Simulation summary

Within DFT (r2SCAN), Bi3ZnTi5 [P63/mcm, #193] is found to have a formation enthalpy of -0.25 eV atom⁻¹.
NaMgAs [P4/nmm] was studied in DFT (r2SCAN), where its ∂Eg/∂p equals 117 meV/GPa, its calculated change in band gap per unit volumetric strain equals -4.29 eV, its calculated direct-gap volume deformation potential aV equals -4.29 eV and its bulk modulus equals 36.5 GPa.